Calculated properties

| Crystal | Symmetry | Case | Functional | Remark | Result |
|---|---|---|---|---|---|
| AgGaSeTe | P3m1 | - | PBEsol | - | volume 21.9 Å3/atom |
| InGaS2 | - | sheet, two layers, parallel, S over a hollow | PBE+D3(BJ) | - | lattice constant a 3.727 angstrom; mean NN distance 2.447 angstrom; thickness d from the bottommost to the topmost atom 12.84 angstrom; centre-to-centre interlayer spacing 7.898 angstrom |
| Sb2Te3 | - | freestanding sheet, parallel-stacked bilayer, Te on top of Te | PBE+D3(BJ) | - | IP 4.69 eV |
| TiSe2 | - | freestanding sheet | HSE06 | - | theoretical energy band gap 1.40 eV |
| trigonal Cd4SrBaAs4 | P-3m1, #164 | (2,2) superlattice | PBE0@PBE | doubtful: differences from other cells or methods may come from unequal k-meshes, smearings or other settings | theoretical energy band gap 1.37 eV |
| orthorhombic Ni2PdFe | Pmm2, #25 | - | LAK | doubtful: it includes the strain energy of another functional's geometry | ΔEf -0.04 eV per atom |
| orthorhombic Al2In2SbAsP2 | Pmm2, #25 | (1,1) superlattice | PBEsol | doubtful | hole effective mass (harmonic mean over directions) 0.369 m0 |
| orthorhombic WTaSiGe | Pmm2, #25 | (1,1) superlattice | MACE-MPA-0 (machine-learned potential) | doubtful: it relaxed to a cell whose proportions differ from the given one's by over 8% | compression modulus 178 GPa |